Computed values

rhombohedral Mn2AuN(11-20) surface in R-3m, No. 166 (5.7 Å film) was studied in WC, where its DOS within ~0.2 eV of EF equals 0.591 states/eV per atom, its spin polarization around the Fermi energy equals -12.61 % and its maximum local spin moment equals 3.165 μB.